Calculated properties

We ran DFT (r2SCAN) on Au2Rh3IrLa4 in No. 8 (+0.75% uniaxial deformation along [100]) and found that its density of states within about 0.2 eV of the Fermi level is 0.658 states/eV per atom, its energy relative to the unstrained cell is 0.275 meV/atom and its uniaxial stress, positive in tension is 0.469 GPa. When IrSi in No. 14 (biaxial ε∥ = -1.2%, (001) plane) is calculated with DFT (PBEsol), the density of states within about 0.2 eV of the Fermi level is 0.103 states/eV per atom, the energy relative to the unstrained cell is 5.032 meV/atom and the mean in-plane stress, positive in tension is -4.937 GPa. We ran SCAN on ordered Pt3In0.5Al0.5 in No. 123 and found that its density of states within about 0.2 eV of the Fermi level is 0.599 states/eV per atom. We ran DFT (PBEsol) on Hf3B4 in No. 71 (pressure: 15 GPa) (remark: doubtful: the average over energy may be far from the value at the Fermi level itself, and can even change the other way) and found that its density of states within about 0.2 eV of the Fermi level is 0.374 states/eV per atom. We ran r2SCAN+SOC on TaCs2Cl4I2 in No. 139 and found that its density of states within about 0.2 eV of the Fermi level is 0.864 states/eV per atom. We ran WC on Pt2NbLi in No. 123 (biaxial ε∥ = +2%, (001) plane) and found that its density of states within about 0.2 eV of the Fermi level is 0.623 states/eV per atom and its mean Fermi velocity is 5.188 10⁵ m/s. We ran DFT (PBEsol) on SrWF6 in Fm-3m (started as Fm-3m) (remark: doubtful: the average over energy may be far from the value at the Fermi level itself, and can even change the other way) and found that its density of states within about 0.2 eV of the Fermi level is 1.905 states/eV per atom. When Pd2HfBaSb2 in No. 164 is calculated with WC, the density of states within about 0.2 eV of the Fermi level is 0.373 states/eV per atom. When InNiPtMn in No. 216 (pressure: 4 GPa) is calculated with DFT (PBEsol), the density of states within about 0.2 eV of the Fermi level is 0.588 states/eV per atom, the mean Fermi velocity is 5.303 10⁵ m/s, the spin polarisation near the Fermi level is -28.32 % and the largest spin moment on one atom is 3.615 μB. When Ga2Nb5C3 in No. 166 is calculated with mBEEF, the density of states within about 0.2 eV of the Fermi level is 0.320 states/eV per atom. When Sn4Mn3PdY2 in No. 115 (with the lattice vectors of Y2PdMn3Ga4) is calculated with HSE12, the density of states within about 0.2 eV of the Fermi level is 0.257 states/eV per atom, the spin polarisation near the Fermi level is 7.19 % and the largest spin moment on one atom is 4.347 μB. We ran hybrid DFT (HSE06) on Pd2MgSrSi2 in No. 164 and found that its density of states within about 0.2 eV of the Fermi level is 0.304 states/eV per atom. We ran MS-B86bl on AlGa3Au2Ca2 in No. 8 (+3.6% strain along [100], no Poisson relaxation) and found that its density of states within about 0.2 eV of the Fermi level is 0.288 states/eV per atom. We ran SCAN+rVV10 on Au8Mg in No. 139 (with the lattice vectors of MgPt8) and found that its density of states within about 0.2 eV of the Fermi level is 0.295 states/eV per atom. We ran hybrid DFT (HSE06) on bcc Y in Im-3m (at 2 GPa) and found that its density of states within about 0.2 eV of the Fermi level is 1.899 states/eV per atom, its mean Fermi velocity is 3.310 10⁵ m/s, its shear modulus (Hill average) is 7.81 GPa, its Young's modulus (Hill average) is 22.13 GPa, its elastic constant C11 is 47.13 GPa and its elastic constant C12 is 42.55 GPa. As measured, Y (P63/mmc) at ambient pressure has a Young's modulus of 63 GPa (polycrystal, 298 K). As measured, Y (α, P63/mmc) at ambient pressure has a shear modulus of 25.5 GPa. We ran DFT (PBEsol) on RuAl2 in Fm-3m (on the lattice of PtAl2) and found that its density of states within about 0.2 eV of the Fermi level is 0.431 states/eV per atom, its mean Fermi velocity is 7.355 10⁵ m/s, its shear modulus (Hill average) is 40.85 GPa, its Young's modulus (Hill average) is 109.4 GPa, its elastic constant C11 is 167.0 GPa and its elastic constant C12 is 86.09 GPa.